First-principles data

Compound & Case & Theory & Remark & Result \\
\hline
OH/Si-terminated CoSi2(111) with an O precoverage of 10.8 nm⁻² & 1.12 nm² cell & r2SCAN+rVV10//rev-vdW-DF2 & the same calculation in rev-vdW-DF2 missed its lab check on clean surfaces; the surface itself rearranges; the layer rearranges into a lower form than its reference; an adsorbed state may be short-lived; the layer has a lower arrangement that the search missed; may include a further rebuilding of the surface & E_f (vs. H2O(g), H2(g)) -2.02 eV; adsorption energy difference from the bare surface (positive if weaker) -1.19 eV \\
single Ti atom on suspended single-layer GaS with one V_S in the top face & where it lands from above, in a periodic sheet of 63 atoms & HSE06+rVV10 on r2SCAN+rVV10 geometries & - & E_HOMO vs. vacuum level on the side with the atom -5.28 eV; absolute LUMO level on the vacuum scale, atom side -3.74 eV \\
CHC_ads → CH_ads + C_ads on RhSi(011) (MnP prototype, Si surface termination, Miller indices for b < a < c) & - & harmonic transition-state theory on r2SCAN+rVV10//rev-vdW-DF2 & the same calculation in rev-vdW-DF2 missed its lab check on barriers & log10 k_f(200 °C) in s⁻¹ -17.6; log10 k_f(300 °C) in s⁻¹ -12.2; log10 k_f(400 °C) in s⁻¹ -8.4; log₁₀(k_−1/s⁻¹), reverse step, per site with θ = 1 for each reacting adsorbate, T = 300 °C 1.0 \\
α-cristobalite SiO2(101) with 4.9 single silanols per nm² & etch step (*O)HfF3 + HF(g) + H2O(g) → *OH + HfF4(g) + H2O(g) (HF breaking the last Hf-O back bond, with H2O as the proton's relay; once the site has reacted with 2 HF; Hf in place of the reacting Si atom; the site also has a dative bond to *OH), 1.63 nm² cell & rev-vdW-DF2//r2SCAN+rVV10 & not checked against measurements; a lower adsorbed state, with the proton already passed, may exist; the reference surface relaxed to a lower form & total adsorption energy of the two co-adsorbed reactants (negative for exothermic adsorption) -1.36 eV \\